Computed values

[r2SCAN ΔSCF on r2SCAN+rVV10 geometries] hydroxylated m-HfO2(-111) with terminal and bridging OH coverages of 2.3 and 2.3 nm⁻², surface Hf atom (bonded to 6 O, and to N of the adsorbate; 1.9 Å below the adsorbate-free surface's top heavy atom) beside intact adsorbed aniline, coverage 0.76 per nm² (remark: its lab check passed, but had no case like this; its calibration, in a metal, may not carry over; less sure for a transition metal in a compound): Hf 4f7/2 core ionization energy (relative to the vacuum level of the surface with no adsorbate, calibrated using one experimental peak) = 21.03 eV